PBEsol run on Ta2Pd9Ni (space group P4/mmm, tetragonal), neutral nickel on the tantalum site, 48-atom cell, from the pure elements (remark: doubtful) finished: energy of formation = 1.8 eV
r²SCAN run on Hf3Zr4N7 (space group C2/m, monoclinic), neutral carbon interstitial, 42-atom cell, from the pure elements finished: energy of formation = 3.9 eV
PBEsol+DMFT run on Ba3ScNb2O9 (space group P-3m1, trigonal), neutral oxygen monovacancy (next to 1 Nb and 1 Sc), 30-atom cell finished: largest lasting magnetic moment of any d shell in the paramagnetic regime = 0.500 μ_B, highest instantaneous on-site magnetic moment of the d electrons = 1.568 μ_B
r²SCAN run on HfZr2Ga2 (space group P4/mbm, tetragonal), (100)-oriented surface, 10.8 Å film finished: electron work function = 3.8 eV
r²SCAN run on Ag2TlInS4 (space group I-4, tetragonal) finished: Voigt–Reuss–Hill shear modulus = 13.87 GPa, Young's modulus (Voigt–Reuss–Hill average) = 38.45 GPa, E_mix (ref. AgInS2 and AgTlS2, both I-42d) = 1.872 meV/atom, polycrystalline Poisson's ratio ν (Hill average) = 0.387, longitudinal wave speed c_L in a polycrystal = 3.699 km s⁻¹, polycrystalline shear wave velocity = 1.591 km s⁻¹
r²SCAN+rVV10 run on YFeC (space group P42/mmc), neutral C vacancy, 24-atom cell, from the pure elements finished: energy of formation = 1.5 eV
PBEsol run on IrRhCoCu (space group P3m1, trigonal), (11-20)-oriented surface, 5.3 Å film finished: surface energy = 2.8 J m-2
r²SCAN run on Ti5Si4 (space group P41212, tetragonal), germanium atom occupying a silicon lattice site (site 2 of 2), 1 in 16 finished: electronic DOS in a window of about ±0.4 eV centered on the Fermi energy = 0.596 states/eV per atom
r²SCAN run on ScPd14Ag (space group P4/mmm, tetragonal), neutral palladium monovacancy (site 1 of 5), 32-atom cell finished: average outward displacement of the defect's nearest neighbors = -0.042 Å, largest displacement magnitude among host-lattice atoms = 0.050 Å
r²SCAN+SOC run on Mg5In (space group Amm2, orthorhombic) (remark: doubtful: it includes the strain energy of another functional's geometry) finished: heat of formation = 0.0 eV per atom
PET-OMat-S (machine-learned potential) run on Sn4CdHgSe2Te4 (space group C2, monoclinic) finished: atomic volume = 30 Å³/atom
HSE06 run on Li2BaSiTe4 (space group I-42m, tetragonal) finished: calculated largest spacing between adjacent energy levels near the Fermi level = 1.414 eV, calculated energy gap between occupied and unoccupied states = 1.414 eV
HSE06 run on Ca6AuZn5 (space group Cmmm, orthorhombic), (010)-oriented surface, 15.3 Å film finished: calculated band gap E_g = 0.0 eV
HSE06 run on Ti5Cu2Ni (space group I4/mmm, tetragonal) finished: atomic volume = 15 Å³/atom
HSE06 run on RbAgF2 (space group R-3m, rhombohedral), (11-20)-oriented surface, 12.3 Å film finished: ionization potential = 5.9 eV
PBEsol run on CN (space group Pnnm, orthorhombic), cobalt atom occupying a carbon lattice site, 1 in 16 finished: calculated energy gap between occupied and unoccupied states = 0.309 eV
HISS+SOC run on YScTe3 (space group P21/m), (010) surface, 6.3 Å film finished: calculated minimum vertical band gap = 1.647 eV
LDA run on Sr2AgAl (space group P21/m), (010) surface, 7.0 Å film finished: electron work function = 2.3 eV
r²SCAN run on Ta4Rh5In (space group P4/mmm, tetragonal), (110)-oriented surface, 8.1 Å film finished: electron work function = 4.5 eV
LDA run on Ca2AlBiO6 (space group P21/c, monoclinic), tin atom occupying a bismuth lattice site, 1 in 4 finished: total magnetic moment per cell = 0.990 μ_B, largest on-site spin moment = 0.134 μ_B
PBEsol+D3(BJ) run on Ca2AgAl7 (space group P4mm, tetragonal), lead atom occupying a silver lattice site, 1 in 4 finished: electronic DOS in a window of about ±0.4 eV centered on the Fermi energy = 0.287 states/eV per atom
LDA run on KNa2P, slab model of the (110) surface, about 8 Å thick (on the ordered crystal's own axes), with Li for the outermost Na finished: ionization potential = 2.8 eV
HSE06 run on SrMgZnGa2 (space group I-4m2, tetragonal) finished: electronic DOS in a window of about ±0.2 eV centered on the Fermi energy = 0.341 states/eV per atom
HSE06 run on La3Pd2Ag (space group R-3c, rhombohedral), (11-20)-oriented surface, 7.7 Å film (remark: doubtful: it includes the strain energy of another functional's geometry) finished: surface energy = 0.8 J m-2